Calculated properties

According to DFT (LDA), GaS [No. 186] (+1.12% shear deformation between [1-100] and [11-20]) has an orientationally averaged effective hole mass (harmonic average) of 0.347 m_e.
According to DFT (LDA), Zr2HfTiO8 [No. 1] (+1% biaxial strain in (100), no Poisson relaxation) has a calculated band gap of 2.85 eV.
At the DFT-PBE level, Ge3Sc2Se3Te3 [No. 12] (at 1 GPa) (remark: doubtful: the gap is so narrow that the bands may be inverted) shows an orientationally averaged effective hole mass (harmonic average) of 0.340 m_e.
According to MACE-MPA-0 (machine-learned potential), LiPbBi [No. 216] has a polycrystalline longitudinal sound velocity of 2.117 km/s, an aggregate shear-wave velocity VS of 0.511 km/s and an elastic Debye temperature θD of 53.61 K.
According to r2SCAN+D3(BJ)-ATM, TaIrO4 [No. 14] has an electron effective mass m* of 0.84 m_e.
According to HSE06@PBE, Ca3NCl3 [Pm-3m] has a calculated minimum vertical band gap of 2.767 eV.
At the DFT-PBE level, SnGeSi4O12 [No. 5] ((001)-plane biaxial strain: -1%) shows a largest Si–ligand distance in the first coordination shell of 1.644 Å and a lattice strain perpendicular to the (001) planes of 0.142 %.
At the DFT-r2SCAN level, CdZn5S6 [No. 156] shows an elastic modulus C33 of 145.6 GPa and an elastic modulus C44 of 24.88 GPa.